Calculated properties

[HSE06] alpha-quartz SiO2 (P3221), C on Si's site next to interstitial F, net spin 0 μB at charge +1 and 1 μB at charge 0 (remark: the same atoms are lower as another defect; a lower electronic state was found; it has rearranged away from the named sites; such values missed their lab check): Franck–Condon shift dFC in charge state +1, from the geometry of charge state 0 = 4.21 eV, Franck–Condon shift dFC in charge state 0, from the geometry of charge state +1 = 4.28 eV